Simulation summary

formula	system	functional	remark	result
bare (110) face of tungsten	reaction MoF6 → MoF5* + F* at a full inhibitor layer of bis(dimethylamino)dimethylsilane (bound by SiMe2(NMe2)2 → SiC4H12N* + C2H6N*; 1.3 per nm²), simulation cell cross-section 1.48 nm²	r2SCAN+rVV10	an unconfirmed saddle; other bonds change too; the inhibitors move aside, over an unknown barrier	dTS(Mo–F), reacting atoms 2.49 Å; dTS(F–W), reacting atoms 3.14 Å
bare TiN(100)	reaction MoF6 → MoF5* + F* at a full inhibitor layer of acetylacetone (enol) (bound by Hacac → C5H7O2* + ½ H2; 3.4 per nm²), 1.78 nm² cell	r2SCAN+rVV10	-	dTS(Mo–F), reacting atoms 2.52 Å; dTS(F–Ti), reacting atoms 1.86 Å